Simulation summary

[r2SCAN] Pd2Fe7 (P-31m, #162) (remark: doubtful: the cells may be in different spin or electronic states, so their differences needn't come from the stated change): lowest optical phonon at the zone centre (negative if imaginary) = 86.25 cm⁻¹
[r2SCAN] HgBe4STe4 (R3m, #160): theoretical smallest direct gap = 0.793 eV